DFT results

We ran HSE06 on H at an interstitial site in amorphous In-Si-Zn oxide (In:Si:Zn = 3:1:2 at. ratio) (145-atom sample no. 2) (remark: a learned potential made the glass; the activation energy is too high, to judge by measurements on In-Ga-Zn oxides) and found that its long-range migration barrier from the deepest site (charge +1) is 1.42 eV.